DFT results

We ran GGA-PBE on a neutral vacancy on the carbon sublattice (site 1 of 2) in CTa in P63mc, hexagonal (32-atom cell, Ta-rich) and found that its formation energy is 1.21 eV.

When C6Si5Sn in Cm, monoclinic is calculated with GGA-PBE, the cell length a is 16.56 Å, the length of lattice vector b is 3.170 Å and the unit cell dimension c is 5.219 Å.

We ran r2SCAN meta-GGA on antimony substituting for molybdenum in MoN4Nb2Ti in P-6m2, hexagonal (1 in 4) and found that its cell length a is 2.924 Å, its unit cell dimension c is 11.43 Å, its average bond length at the dopant site (6 nearest neighbors) is 2.282 Å and its relative change in mean atomic volume is 2.229 %.

When the (010) face of ordered CdSe0.25Te0.75 in Cm, monoclinic (9.2 Å film) is calculated with GGA-PBE, the specific surface energy is 0.17 J/m2.

We ran GGA-PBE on the (11-20) surface of Mg2SSe in R3m (10.1 Å film) and found that its ionization energy is 6.38 eV.

When a sheet of In2TeSe in R3m (1 layer) is calculated with MACE-MPA-0+D3(BJ) (machine-learned potential), the cleaving energy is 0.30 J/m2.

When GaIn2O6Sc in R3, rhombohedral is calculated with PBE0 (remark: doubtful: it includes the strain energy of another functional's geometry), the ΔH_mix relative to ScIn3O6 (R3) and ScGa3O6 (R3) is 18.00 meV/atom.

As measured, bulk F2Mg (P42/mnm) has an optical gap of 11.8 eV (single crystal). We ran HSE06@PBE on the (100) face of sellaite (F2Mg) (4.6 Å film) and found that its calculated energy band gap is 8.67 eV.

When Ca2CuO2Cl2 in I4/mmm is calculated with GGA-PBEsol, the electronic density of states near the Fermi level (within about 0.2 eV) is 0.120 states/eV per atom.

We ran CHGNet 0.3.0 (machine-learned potential) on Cu2GaInO16W4 in C2, monoclinic and found that its average volume per atom is 11.8 Å³ per atom.

We ran GGA-PBE on osmium substituting for ruthenium in LiNRu in P63mc, hexagonal (under +1.6% of biaxial strain in the (0001) plane (on the ordered crystal's own axes), 1 in 8) (remark: doubtful: it includes the strain energy of another functional's geometry) and found that its substitutional energy is 0.56 eV.

We ran DFT-LDA on the (001) face of C2Mg in I4/mmm, tetragonal (11.2 Å film) and found that its ionization energy is 7.01 eV.